[r2SCAN+rVV10] OH/H-terminated Si(100)-(2×1) (one of each per dimer, all OH on the same side of the dimer row), surface Si atom (bonded to H and 2 Si, and to F of the adsorbate; 1.5 Å below the adsorbate-free surface's top heavy atom) beside reacted F2 (split into 2 × F (on Si)), coverage 0.85 per nm² (remark: other products may be lower): bond length d(Si-H) = 1.49 Å, r(Si-Si) = 2.35 Å, Si(surface)-F(adsorbate) bond distance = 1.60 Å
[r2SCAN+rVV10] unsupported 6-cation-layer (001) slab cleaved from ferroelectric o-HfO2 (Pca21), polar axis c, with 2 × (F⁻ added on the positive face and O replaced by F on the negative face) per 26 Å² cell, faces named by its polarization as cut (remark: not checked against measurements; the film left that phase as it relaxed, and what it became depends on the search): interlayer spacing between cation layers 1 and 2 (numbered from the positively polarized surface) = 2.572 Å, interlayer spacing between cation layers 2 and 3 (numbered from the positively polarized surface) = 2.593 Å, interlayer spacing between cation layers 3 and 4 (numbered from the positively polarized surface) = 2.589 Å, interlayer spacing between cation layers 4 and 5 (numbered from the positively polarized surface) = 2.593 Å, interlayer spacing between cation layers 5 and 6 (numbered from the positively polarized surface) = 2.572 Å